crystal & space group & system & measured & functional & remark & E_vac − EF [eV] \\
\hline
orthorhombic Zr₂HfN₃ & Pmmn, no. 59 & (010) surface, 9.2 Å film & - & DFT-PBE & - & 2.15 \\
fcc cesium & - & (110) surface, 8.1 Å film & Cs (bcc, Im-3m): work function 2.18 eV (single crystal, (110) face) & DFT-PBEsol & - & 2.05 \\
indium & - & (0001) film, about 8 Å thick & - & DFT-PBEsol & - & 3.98 \\
orthorhombic NiTiGe & Pnma, no. 62 & (010) surface, 7.5 Å film & - & DFT-PBEsol & - & 4.22 \\
FeB-type hafnium monosilicide & - & (100) surface, 6.9 Å film & - & DFT-PBE & - & 2.90 \\
Au & - & (111) film, about 12 Å thick & - & DFT-PBE & - & 5.17 \\
NiPdGeSi & - & (010) film, about 12 Å thick (on the ordered crystal's own axes) & - & DFT-r2SCAN & - & 4.86 \\
monoclinic PdRuSi₂ & P2₁, no. 4 & (001) surface, 9.4 Å film & - & optB86b-vdW & - & 4.92 \\
rhombohedral AgCo & R3̄m, no. 166 & (112̄0) surface, 9.3 Å film & - & DFT-PBEsol & - & 4.33 \\
CrB-type zirconium monosilicide & - & (010) surface, 9.9 Å film & - & DFT-PBEsol & - & 3.26 \\
CrVBr₆ & - & sheet & - & DFT-PBE & - & 5.71 \\
pyrite iridium oxide & - & (001) surface, 9.7 Å film & - & DFT-PBE & - & 5.50 \\
cubic niobium monoxide & Pm3̄m, no. 221 & (110) surface, 9.9 Å film & - & DFT-PBEsol & - & 3.19 \\
orthorhombic SnTi₃ & Cmcm, no. 63 & (001) surface, 4.7 Å film & - & r2SCAN+rVV10 & - & 4.35 \\
β-FeB & Pnma & (001) surface, 4.0 Å film & FeB (Pnma): work function 3.6 eV & DFT-PBEsol & - & 4.69 \\
tetragonal ordered Zr₀.₅Ti₀.₅N & P4/mmm, no. 123 & (110) surface, 4.4 Å film & - & DFT-PBE & - & 2.51 \\
tetragonal Al₅V₂ & P4/mbm, no. 127 & (100) surface, 9.0 Å film & - & DFT-PBEsol & - & 4.24 \\
anti-rutile dititanium nitride & - & (100) surface, 12.4 Å film & - & DFT-PBE & - & 3.28 \\
orthorhombic WNb & Cmmm, no. 65 & (010) surface, 6.8 Å film & - & BLYP & - & 3.84 \\
C54 titanium digermanide & - & (010) surface, 10.7 Å film & - & DFT-r2SCAN & - & 4.66 \\
TiCrP & P-62m & (10-10) surface, 11.0 Å film & - & DFT (LDA) & doubtful & 4.11 \\
L10 NiFe & P4/mmm & (110) surface, 8.7 Å film & - & DFT-r2SCAN & - & 4.61 \\
rhombohedral dicalcium nitride & R3̄m, no. 166 & (112̄0) surface, 5.3 Å film & Ca2N (R-3m): work function 2.6 eV (plane perpendicular to the anionic electron layer) & DFT-r2SCAN & - & 2.36 \\
tetragonal Ni₄W & I4/m, no. 87 & (110) surface, 4.0 Å film & - & vdW-DF & - & 4.04 \\
tetragonal ordered Mg₀.₈Cd₀.₂Ag & P4/mmm, no. 123 & (110) surface, 4.8 Å film & - & r2SCAN+rVV10 & - & 3.94 \\
tetragonal Ru₂TaTi & P4/mmm, no. 123 & (110) surface, 6.5 Å film & - & DFT (LDA) & - & 4.87 \\
hexagonal HfScSi & P6₃/mmc, no. 194 & (101̄0) surface, 8.1 Å film & - & DFT-PBEsol & - & 3.30 \\
monoclinic PtHfSe₂Te₂ & Pm, no. 6 & sheet, 1 layer & - & PBE+D3(BJ) & doubtful & 4.30 \\
NbWS2Se2 & Pm & sheet, 2 layers & - & r2SCAN+rVV10 & - & 5.73 \\
ordered AlSe₀.₅S₀.₅ & - & Br_S in a sheet, 1 in 8 & - & DFT (LDA) & doubtful & 4.03 \\
ε-hafnium dihydride & I4/mmm, no. 139 & (100) surface, 6.9 Å film & - & optB88-vdW & - & 3.29 \\
ThGe2 & Cmmm & (100) surface, 4.0 Å film & - & r2SCAN+D3(BJ)-ATM & - & 4.86 \\